Computed values

| crystal | method | remark | result |
|---|---|---|---|
| (TiO2)0.717(ZrO2)0.214(Ta2O5)0.07 glass | DFT (r2SCAN) | a learned potential made the glass | low-frequency dielectric constant 26.7 |
| (SiO2)0.75(Al2O3)0.087(CaO)0.163 glass | DFT (r2SCAN) | a learned potential made the glass | low-frequency dielectric constant 5.75 |
| (Al2O3)0.426(SiO2)0.45(Na2O)0.124 glass | r²SCAN with HSE06's shift | a learned potential made the glass | calculated Tauc gap energy E_T 5.96 eV; n at 633 nm 1.552 |
| (Nb2O5)0.729(Ta2O5)0.14(TiO2)0.131 glass | r²SCAN+rVV10 | a learned potential made the glass | density 4.710 g cm⁻³; Young's modulus of elasticity 76.4 GPa; average cation coordination 5.59; average bond distance 1.959 Å; energy of formation -2.90 eV atom⁻¹ |
| (HfO2)0.765(La2O3)0.235 glass | r²SCAN with HSE06's shift | a learned potential made the glass | calculated Tauc gap energy E_T 5.43 eV; n at 633 nm 2.067 |
| As14Sb26Se60 glass | r²SCAN with HSE06's shift | a learned potential made the glass; this method failed a lab check: Tauc gap, between like materials | calculated Tauc gap energy E_T 1.37 eV |
| (Ta2O5)0.473(GeO2)0.366(Nb2O5)0.053(TiO2)0.107 glass | r²SCAN+rVV10 | a learned potential made the glass | density 6.362 g cm⁻³; Young's modulus of elasticity 91.1 GPa; average cation coordination 5.26; average bond distance 1.912 Å; energy of formation -2.74 eV atom⁻¹ |
| glassy Fe64Co8Si6P22 | DFT (r2SCAN) | a learned potential made the glass | density 6.990 g cm⁻³; average CN 12.0; average bond distance 2.544 Å; energy of formation -0.162 eV atom⁻¹ |
| (ZrO2)0.74(WO3)0.26 glass | DFT (r2SCAN) | a learned potential made the glass | low-frequency dielectric constant 19.1 |
| (HfO2)0.974(La2O3)0.026 glass | r²SCAN with HSE06's shift | a learned potential made the glass | calculated Tauc gap energy E_T 5.41 eV; n at 633 nm 2.081 |
| glassy Co64Al16P20 | DFT (r2SCAN) | a learned potential made the glass | density 7.086 g cm⁻³; average CN 11.9; average bond distance 2.508 Å; energy of formation -0.228 eV atom⁻¹ |
| As20Se48S32 glass | r²SCAN+D3 | a learned potential made the glass | calculated energy gap excluding band tails 1.78 eV |